Compound, Space group, Case, Functional, Remark, Result
ruthenium monosilicide, Pm-3m, "Ir in solid solution, chemical potentials bounded by the elemental phases or spontaneous vacancy formation, competing compounds not considered", r2SCAN, not checked against measurements, "equilibrium E_a for interstitial diffusion from the ground-state site, Ru-rich 8.79 eV; equilibrium E_a for interstitial diffusion from the ground-state site, Si-rich 9.05 eV"
WC, P-6m2, "dissolved Cd, rich limits set by the pure elements or spontaneous vacancies, ignoring other compounds", optB86b-vdW on r2SCAN geometries, not checked against measurements, "equilibrium E_a for interstitial diffusion from the ground-state site, W-rich 9.66 eV; equilibrium E_a for interstitial diffusion from the ground-state site, C-rich 10.15 eV"
N5Ta4, I4/m, "Cd in solid solution, chemical potentials bounded by the elemental phases or spontaneous vacancy formation, competing compounds not considered", r2SCAN, not checked against measurements; this route is in doubt, "equilibrium E_a for interstitial diffusion from the ground-state site, Ta-rich 4.66 eV; equilibrium E_a for interstitial diffusion from the ground-state site, N-rich 5.63 eV"
titanium monosilicide, Pnma, "Zn in solid solution, chemical potentials bounded by the elemental phases or spontaneous vacancy formation, competing compounds not considered", r2SCAN, not checked against measurements, "equilibrium E_a for interstitial diffusion from the ground-state site, Ti-rich 6.36 eV; equilibrium E_a for interstitial diffusion from the ground-state site, Si-rich 4.75 eV"
tantalum nitride, P-6m2, "Fe in solid solution, chemical potentials bounded by the elemental phases or spontaneous vacancy formation, competing compounds not considered", optB86b-vdW on r2SCAN geometries, not checked against measurements; this route is in doubt, "equilibrium E_a for interstitial diffusion from the ground-state site, Ta-rich 7.89 eV; equilibrium E_a for interstitial diffusion from the ground-state site, N-rich 10.56 eV"
trimolybdenum silicide, Pm-3n, "Cd in solid solution, chemical potentials bounded by the elemental phases or spontaneous vacancy formation, competing compounds not considered", PBEsol on r2SCAN geometries, not checked against measurements; this route is in doubt, "equilibrium E_a for interstitial diffusion from the ground-state site, Mo-rich 8.91 eV; equilibrium E_a for interstitial diffusion from the ground-state site, Si-rich 7.43 eV"
molybdenum monocarbide, P-6m2, "Pt in solid solution, chemical potentials bounded by the elemental phases or spontaneous vacancy formation, competing compounds not considered", PBEsol on r2SCAN geometries, not checked against measurements, "equilibrium E_a for interstitial diffusion from the ground-state site, Mo-rich 8.77 eV; equilibrium E_a for interstitial diffusion from the ground-state site, C-rich 9.22 eV"
iridium oxide, P4_2/mnm, "Sn in solid solution, chemical potentials bounded by the elemental phases or spontaneous vacancy formation, competing compounds not considered", r2SCAN, not checked against measurements, "equilibrium E_a for interstitial diffusion from the ground-state site, Ir-rich 7.18 eV; equilibrium E_a for interstitial diffusion from the ground-state site, O-rich 10.04 eV"